First-principles data

Within RPBE, the [1$\bar{1}$0]-axis Σ11 (332) symmetric tilt CSL boundary with hydrogen solute atoms in body-centred cubic molybdenum (GB solute coverage = 1.07 atoms nm⁻²) (remark: the same calculation in r2SCAN missed its lab check) is found to have a most negative segregation energy among the sites, from the most stable site in bulk Mo (negative = attractive) of -0.77 eV.